Computed values

orthorhombic Rb$_2$NaAgBr$_4$ (Imma); r2SCAN+rVV10; volume 31.3 Å³/atom
monoclinic Ag$_2$BiSbTe$_4$ (P2/m); r2SCAN+rVV10; electrons per atom (filled shells, Ag 4d) 9.9; band centre from the Fermi level (filled shells, Ag 4d) -4.35 eV; electrons per atom (filled shells, Bi 6s) 2.0; band centre from the Fermi level (filled shells, Bi 6s) -11.13 eV; electrons per atom (filled shells, Bi 6p) 2.6; electrons per atom (filled shells, Sb 5s) 1.9
monoclinic La$_3$RhSi$_3$ (C2/m); DFT-r2SCAN; mean Bader basin volume (La) 24.3 Å³; mean Bader basin volume (Rh) 22.9 Å³; mean Bader basin volume (Si) 23.7 Å³
hexagonal ScAg$_4$Sn (P6/mmm); DFT-r2SCAN; states at Fermi level with spin-orbit coupling 0.33 per eV per atom
tetragonal USbSe (P4/nmm); r2SCAN+rVV10; mean Bader charge (U) 1.71 e; mean Bader charge (Sb) -0.50 e; mean Bader charge (Se) -1.21 e
tetragonal La$_2$ScCu (P4mm); DFT-r2SCAN; states at the Fermi level per eV per atom of its element (La 5d) 1.20; states at the Fermi level per eV per atom of its element (La 4f) 0.15; states at the Fermi level per eV per atom of its element (Sc 3d) 0.98; states at the Fermi level per eV per atom of its element (Cu 3d) 0.10
rhombohedral BaRh$_{12}$B$_6$ (R-3m); DFT-r2SCAN; elastic constant (C11) 323 GPa; elastic constant (C12) 170 GPa; elastic constant (C13) 147 GPa; elastic constant (C33) 361 GPa; elastic constant (C44) 96.4 GPa; elastic constant (C14) -20.4 GPa
tetragonal SrPdAuAl$_2$ (P4/nmm); DFT-r2SCAN; wavelength (dip in reflectance) 680 nm; reflectance (dip in reflectance) 62 %